- an O vacancy with added Cl near the interface of SiO2 on Si0.75Ge0.25(001) strained to Si, 0.3 Å into the Si0.75Ge0.25 from interface 1: TASK (remark: one site in one model; a metastable level in HSE06; the same calculation in HSE06 missed its lab check) E_t − E_v (+1/0), Si0.75Ge0.25 0.65 eV, E_t − E_v (0/-1), Si0.75Ge0.25 0.29 eV
- amorphous InGaZnO4 of low density (5.24 g/cm³), Zn atom (bonded to 4 O; 3.09 Å from the defect) at interstitial H (charge +1; as a hydroxyl; nearest metals Zn at 2.5 Å, In at 2.7 Å, Zn at 3.0 Å, Zn at 3.1 Å and Ga at 3.4 Å): DFT-r2SCAN (remark: such values missed their lab check; a learned potential made the glass; includes a lasting rearrangement of the glass) ⁶⁷Zn NQCC (C_Q) 25.1 MHz, electric field gradient asymmetry parameter 0.53
- AlOF in the amorphous phase, ligand transfer F* + SOCl2 → Cl* + SOFCl, which hands Cl to a top Al atom (originally bonded to 4 F and 2 O), 1.39 nm² cell: HSE06-D3(BJ)//r2SCAN+rVV10 (remark: r2SCAN+rVV10 missed its lab check on barriers; a higher saddle may lie on the way; a lower path may exist; includes a rearrangement after desorption; one site of one small amorphous model; the barrier may be largely the molecule's release from another site; the starting site has a lower form) max_(i<j) (E_j − E_i) along the reaction path, including desorption 1.61 eV
- isolated Cs atom on a suspended pristine 1T-PtS2 monolayer: rev-vdW-DF2 on r2SCAN+rVV10 geometries (remark: the same calculation in r2SCAN+rVV10 missed its lab check) binding energy at the most stable site, relative to the free atom (positive = bound) 2.17 eV, saddle-point energy for permeation relative to the free atom 5.74 eV
- the reaction (CH3)2NNH2* → N(CH3)2* + NH2* on Mo(110) precovered with 4.5 N(CH3)2 per nm², 1.12 nm² cell: harmonic transition-state theory on rev-vdW-DF2 (remark: this method missed its lab check on clean surfaces' barriers; the layer rearranges into a higher form than its reference, and a lower one may exist; any barrier to entering the layer is left out; only an estimate, as no saddle converged; may be too fast, as any rise to the separated fragments isn't counted) log10 of the reactive uptake coefficient at 300 °C, excluding site blocking by the layer -4.6
- freestanding HfO2 membrane with (001) faces and 6 cation layers, derived from the monoclinic P21/c polymorph, 2×1 cell, bare, doped with 1 Al for Hf and 1 F for O per 53 Å² cell, dopants in the outermost cation layer: r2SCAN on r2SCAN+rVV10 geometries (remark: not checked against measurements; includes a lasting rearrangement of the host) E_sol per Al (corundum + HF → monoclinic HfO2 + H2O) -1.774 eV per Al, doping-induced change in the vacuum level difference (dopant-side surface minus opposite surface) 0.61 eV
- a-InGaO (In:Ga = 1:5), O atom (bonded to 3 Ga; 3.25 Å from the defect) at an O vacancy holding one H (charge +1; as H on metal; the missing O was bonded to 3 Ga; nearest metals Ga at 1.7 Å, Ga at 2.1 Å, Ga at 2.2 Å, Ga at 3.4 Å and Ga at 3.6 Å): LAK on r2SCAN geometries (remark: such values missed their lab check; a learned potential made the glass; the structure isn't a minimum in HSE06) C_Q (e²qQ/h) of ¹⁷O -3.60 MHz
- hexagonal lanthanum oxide, Hf–O complex (Hf_{La}–O_{i}), charge +1, at a 6-fold site of O, C1 symmetry: RPBE at r2SCAN's lattice length of the defect's O-O bond 1.473 Å
- amorphous In-Ga-Zn oxide (In:Ga:Zn = 4:1:1), In atom (bonded to 6 O at 2.13 to 2.24 Å), defect-free, quenched sample 6: HSE06 on r2SCAN geometries (remark: such values missed their lab check, which had only other elements; a learned potential made the glass) ¹¹⁵In quadrupolar coupling constant C_Q 178 MHz
- monoclinic zirconia, Y–vacancy complex (Y_{Zr}–Vac_{O}), charge 0, spin 1/2, on the O site with 3 Zr at a mean 2.09 Å, about C1 symmetry, nucleus: Zr with 6 O at 2.05 to 2.27 Å, 3.49 Å from the atom with the most spin: DD-PBE0 on HSE06 geometries atomic spin population (Voronoi partitioning) 0.224 electrons
- Ti3SiC2 in P63/mmc, Rh migration by the vacancy mechanism, on Si's site, paired with a vacancy of Si: DFT-r2SCAN (remark: this method missed its lab check; a lower path may be missing) E_a for diffusion at constant c_v 0.78 eV
- a-InGaZnO (In:Ga:Zn = 1:3:6), O atom (bonded to 2 Ga and 1 Zn; 3.48 Å from the defect) at an O vacancy holding one H (charge +1; as H on metal; the missing O was bonded to 1 Ga and 3 Zn; nearest metals Zn at 1.7 Å, Zn at 2.1 Å, Ga at 2.7 Å, Zn at 2.7 Å and Ga at 3.5 Å): DFT-r2SCAN (remark: not checked against measurements; a learned potential made the glass; without the cell's charged background, about 0.2 eV higher per unit of positive charge; with the core hole its sign may differ) O 1s BE shift (initial state only) vs. mean O BE of the defect-free film -0.22 eV, initial-state O 1s core-level shift (CLS) from the same atom's binding energy in the pristine structure -0.06 eV
- a-GaZnO (Ga:Zn = 2:1), O atom (bonded to 2 Ga and 1 Zn; 3.71 Å from the defect) at interstitial H (charge -1; as a hydroxyl; nearest metals Ga at 2.4 Å, Ga at 2.4 Å, Ga at 2.7 Å, Zn at 2.8 Å and Ga at 3.1 Å): DFT-r2SCAN (remark: not checked against measurements; a learned potential made the glass; metals trap two of the electrons; includes a lasting rearrangement of the glass; without the cell's charged background, about 0.2 eV higher per unit of positive charge; with the core hole its sign may differ) O 1s BE shift (initial state only) vs. mean O BE of the defect-free film 0.10 eV, initial-state O 1s core-level shift (CLS) from the same atom's binding energy in the pristine structure -0.12 eV
- a-GaZnO (Ga:Zn = 1:5), Ga atom (with a share of the trapped electrons; neighbours O at 1.83, 1.88 and 1.97 Å; nearest metal Ga at 2.42 Å; 1.53 Å from the defect) at an O vacancy (charge 0; the missing O was bonded to 2 Ga and 1 Zn; nearest metals Ga at 1.3 Å, Ga at 1.5 Å, Zn at 2.6 Å, Zn at 3.1 Å and Zn at 3.1 Å): DFT-r2SCAN (remark: such values missed their lab check; a learned potential made the glass) ⁷¹Ga quadrupole coupling constant (C_Q) -22.0 MHz, electric field gradient asymmetry parameter 0.81
- rutile tin dioxide in P4_2/mnm, Os at the Sn position (Os_{Sn}), charge +3, spin 1/2, about D2h symmetry, nucleus: O with 1 Os at 1.85 Å and 2 Sn at 2.26 to 2.27 Å, 1.85 Å from the atom with the most spin, mean of 2 alike: DD-PBE0 on HSE06 geometries isotropic ¹⁷O hyperfine constant A_iso 1.38 MHz, anisotropic part b of the ¹⁷O hyperfine interaction (A∥ = a_iso + 2b) 2.40 MHz, ¹⁷O quadrupolar coupling constant C_Q -2.50 MHz, atomic spin population (Voronoi partitioning) -0.019 electrons
- H abstraction from N2H4* forming NH2NH* and H* on Ir(111) functionalized with 1.9 acac per nm², 1.61 nm² cell, acac: acetylacetonate: harmonic transition-state theory on rev-vdW-DF2 (remark: this method missed its lab check on clean surfaces' barriers; any barrier to entering the layer is left out) log10 of the reactive uptake coefficient at 300 °C, excluding site blocking by the layer 0.0
- beta-silicon carbide, Cu at the Si position (Cu_{Si}), 3C polytype, charge -2, spin 1/2, about C1 symmetry, nucleus: C with 3 Si at 1.80 to 1.83 Å and 1 Cu at 2.03 Å, 2.03 Å from the atom with the most spin: DD-PBE0 on HSE06 geometries isotropic ¹³C hyperfine coupling constant 17.0 MHz, axial component b of the carbon-13 hyperfine tensor (A∥ = a + 2b) 8.85 MHz, atomic spin population (Voronoi partitioning) 0.088 electrons
- gas-phase dissociative electron attachment e⁻ + S(NHMe)(NEtMe) → S(NEtMe) + NHMe⁻: r2SCAN-D4//ωB97X-D3(BJ) (remark: not checked against measurements) thermodynamic threshold energy at 0 K 1.73 eV
- monoclinic hafnium oxide in P2_1/c, N–Nb complex (N_{O}–Nb_{Hf}), charge -1, spin 1/2, on the O site with 4 Hf at a mean 2.20 Å, about C1 symmetry, nucleus: O with 3 Hf at 2.14 to 2.21 Å and 1 Nb at 2.19 Å, 2.19 Å from the atom with the most spin: DFT-HSE06 isotropic ¹⁷O hyperfine constant A_iso 0.72 MHz, anisotropic part b of the ¹⁷O hyperfine interaction (A∥ = a_iso + 2b) -4.33 MHz, ¹⁷O quadrupolar coupling constant C_Q -1.34 MHz, asymmetry parameter η 0.46, atomic spin population (Voronoi partitioning) 0.036 electrons, p-orbital spin population in the atom's PAW sphere 0.009 electrons
- gaseous MoCl4(OtBu), name: (tert-butoxo)tetrachloromolybdenum: binary-encounter-Bethe (BEB) theory on G0W0 levels//ωB97X-D3(BJ) (remark: not checked against measurements) electron-impact total ionization cross section (TICS) at 10 eV 0.0647 Å², electron-impact total ionization cross section (TICS) at 12 eV 0.969 Å², electron-impact total ionization cross section (TICS) at 15 eV 4.52 Å², electron-impact total ionization cross section (TICS) at 20 eV 11.9 Å², electron-impact total ionization cross section (TICS) at 30 eV 22.1 Å², electron-impact total ionization cross section (TICS) at 50 eV 30.1 Å²
- adsorbed CH3CO2H on the bare (100) facet of ZrN, coverage 0.73 per nm², intact: r2SCAN+rVV10 (remark: at best metastable, as a reacted form is lower in r2SCAN+rVV10) q_ads (Bader, net) -1.32 e, ΔΦ 0.32 eV
- non-crystalline Mo45N30O25, melt-quenched: DFT-PBEsol (remark: a learned potential made the glass) mass density ρ 7.16 g cm⁻³
- HZO in Pc, Sr–Ta complex (Sr_{Hf}–Ta_{Hf}), polar orthorhombic phase, Hf and Zr in alternate (001) planes, charge 0, spin 1/2, about C1 symmetry, nucleus: Ta with 7 O at 1.85 to 2.28 Å, part of the defect, 3.74 Å from the atom with the most spin: r2SCAN on HSE06 geometries (remark: this charge is never the stable one) atomic spin population (Voronoi partitioning) 0.000 electrons
- CO on the Al/Ni-terminated (110) surface of NiAl at an initial Al(CH3) coverage of 4.3 nm⁻², 0.94 nm² cell: rev-vdW-DF2 total net Bader charge summed over the adsorbate atoms -0.31 e, Δφ on adsorption 0.09 eV, highest-frequency harmonic mode of the adsorbate 1940 cm^-1
- hydroxylated bixbyite In2O3(111) with 3.4×10¹⁴ cm⁻² bridging OH groups, reaction OH* + HCOOH → O2CH* + H2O (surface group's replacement), 1.78 nm² cell: RPBE//r2SCAN+rVV10 (remark: not checked against measurements) energy of the separated products relative to the separated reactants, at the best site found -0.51 eV
- CH3CH(CH3)OH(ads) → CH3CH(CH2)OH(ads) + H(ads) on Me-amd-precovered (2.5 nm⁻²) Rh(111), 1.57 nm² cell, Me-amd: N,N'-dimethylacetamidinate: harmonic transition-state theory on optB88-vdW//rev-vdW-DF2 (remark: the same calculation in rev-vdW-DF2 missed its lab check on clean surfaces' barriers; any barrier to entering the layer is left out; may be too fast, as any rise to the separated fragments isn't counted) log10 of the reactive uptake coefficient at 300 °C, excluding site blocking by the layer -2.5
- zircon-type hafnium silicate, Pd at the Si position (Pd_{Si}): DD-RSH-CAM nearest-neighbour Pd–O distance, charge state +2 1.77 Å, magnitude of the Pd displacement from its lattice site for defect charge +2 0.00 Å, nearest-neighbour Pd–O distance, charge state +1 1.81 Å, magnitude of the Pd displacement from its lattice site for defect charge +1 0.03 Å, nearest-neighbour Pd–O distance, charge state 0 1.82 Å, magnitude of the Pd displacement from its lattice site for defect charge 0 0.12 Å
- H_i in a-In-Sn-Zn-O (In:Sn:Zn = 4:1:1), 150-atom sample no. 4, Fermi level at the conduction band minimum, against ½H2: DD-PBE0 (remark: a learned potential made the glass; not checked against measurements; includes a lasting rearrangement of the glass) energy of formation at the most favourable site as a hydroxyl group with two neighbouring trapped electrons (charge -1) 0.23 eV
- SiHMe3 adsorbed on a free monolayer of WS2, coverage 0.72 per nm², intact: r2SCAN+rVV10 (remark: not checked against measurements) adsorption energy E_ads (negative = exothermic) -0.32 eV
- α-cristobalite SiO2(101) with 4.9 single silanols per nm², band of the antisymmetric deformation of CH3 bonded to Si (4 modes per cell) at the reacting site after the step O-H* + SiMe3(OMe) → O-SiMe2(OMe)* + CH4, 1.6 nm² cell: DFT-PBEsol (remark: not checked against measurements; the product may have lower forms; rough, from few k-points) per-cell infrared absorption intensity summed over x and y in the surface plane 8.2 km/mol
- Si(100)-(2×1) with coadsorbed NH2 and H (one pair per dimer, all NH2 along one edge of the dimer row), band of the Si-N stretch of NH2 bonded to Si (2 modes per cell) at the reacting site before the step N-H* + Hf(NEtMe)4 → N-Hf(NEtMe)3* + HNEtMe, 1.2 nm² cell: DFT-PBEsol (remark: not checked against measurements) IR band intensity per simulation cell (electric field along the surface normal) 19 km/mol
- H-passivated 2×1 Ge(100) surface with each dimer atom capped by a single H, recoil ejection of GeH from the surface, kick along the outward normal to the group GeH as a whole, which has 3 Ge-Ge bonds to the surface and whose Ge lies 1.45 Å below the highest atom, 1.28 nm² cell at 0 K, one trajectory after a recoil of 8.04 eV: r2SCAN molecular dynamics force on the GeH group directed back towards the surface at 121.57 fs 0.87 eV/Å, force on the GeH group directed back towards the surface at 149.39 fs 0.55 eV/Å, force on the GeH group directed back towards the surface at 181.88 fs 0.28 eV/Å